Computed values

Calculations on YCo₄Ni in P6/mmm with r²SCAN yield a magnetisation of 0.96 T, a size of the spin polarisation at Fermi level of 64 % and a lead of parallel spins over the best other order of 34.6 meV per magnetic atom. With r²SCAN+U, we obtain for MnVO₃ in P1̄ a magnetisation of 0.00 T. With r²SCAN+rVV10, we obtain for Rb₃Mo₂I₉ in R3m a magnetisation of 0.00 T. Calculations on NiMnS₂ in P3m1 with r²SCAN yield a magnetisation of 0.00 T. Calculations on kagome CoSn with r²SCAN (remark: the magnetic order is undecided) yield a magnetisation of 0.00 T, a size of the spin polarisation at Fermi level of 0.0 % and a lead of parallel spins over the best other order of -2.3 meV per magnetic atom. Calculations on dicobalt silicide in Pnma with r²SCAN yield a magnetisation of 0.57 T, a size of the spin polarisation at Fermi level of 29 % and a lead of parallel spins over the best other order of 16 meV per magnetic atom. Calculations on Ba₄Fe₃HfO₁₂ in R3m with r²SCAN (remark: the magnetic order is undecided) yield a magnetisation of 0.04 T and a lead of parallel spins over the best other order of -49 meV per magnetic atom. Calculations on Fe2O3 in Pmma with r²SCAN+U yield a magnetisation of 0.00 T and a lead of parallel spins over the best other order of -282 meV per magnetic atom. Experimentally, Fe2O3 (γ, maghemite, spinel, Fd-3m) has a saturation magnetisation of 0.503 T (298 K, approximate, bulk value). With r²SCAN+U, we obtain for calcium ferrite in Cmcm a magnetisation of 0.00 T and a lead of parallel spins over the best other order of -110 meV per magnetic atom. Calculations on chromium monoxide in P2/c with r²SCAN+U yield a magnetisation of 0.00 T and a lead of parallel spins over the best other order of -167 meV per magnetic atom. With r²SCAN+U, we obtain for CoCrO(PO₄) in C2/c a magnetisation of 0.00 T. With r²SCAN+U, we obtain for Ba₂CoSbO₆ in I4/mmm a magnetisation of 0.00 T and a lead of parallel spins over the best other order of -52.2 meV per magnetic atom. Calculations on Li₃Sc₃Nb₂C₄ in R3̄m with r²SCAN yield a magnetisation of 0.04 T and a size of the spin polarisation at Fermi level of 5 %. Calculations on GaMoO₃ in R3̄ with r²SCAN+U yield a magnetisation of 0.00 T. With r²SCAN, we obtain for UMoB₄ in Cmmm a magnetisation of 0.00 T, a size of the spin polarisation at Fermi level of 0.0 % and a lead of parallel spins over the best other order of -31.5 meV per magnetic atom. Calculations on CoVO₃ in P1̄ with r²SCAN yield a magnetisation of 0.00 T and a lead of parallel spins over the best other order of -15 meV per magnetic atom. Calculations on LiCrN₂ in I4̄2d with r²SCAN yield a magnetisation of 0.27 T and a lead of parallel spins over the best other order of 74 meV per magnetic atom. Calculations on Li2CoGe in F-43m with r²SCAN yield a magnetisation of 0.00 T, a size of the spin polarisation at Fermi level of 0.0 % and a lead of parallel spins over the best other order of -102.6 meV per magnetic atom. Calculations on CrVTeBr₃ in Pmc2₁ with r²SCAN+U+rVV10 yield a magnetisation of 0.45 T and a lead of parallel spins over the best other order of 17 meV per magnetic atom. With r²SCAN+U, we obtain for praseodymium cobalt oxide in Pnma (remark: 4f moments left out) a magnetisation of 0.00 T and a lead of parallel spins over the best other order of -12.2 meV per magnetic atom. Calculations on cobalt monoxide in C222₁ with r²SCAN+U yield a magnetisation of 0.00 T and a lead of parallel spins over the best other order of -56 meV per magnetic atom. Calculations on Na₅Fe₄O₉ in P3̄m1 with r²SCAN+U (remark: the magnetic order is undecided) yield a magnetisation of 0.05 T and a size of the spin polarisation at Fermi level of 13 %. Calculations on LaCoO3 in Pnma with r²SCAN+U yield a magnetisation of 0.40 T and a size of the spin polarisation at Fermi level of 100 %. When LaCoO3 (phase not stated) is measured, the saturation moment per atom is 0.14 μB (epitaxial film under tensile strain). With r²SCAN+rVV10, we obtain for Rb₂NaCuCl₆ in Fm3̄m a magnetisation of 0.00 T.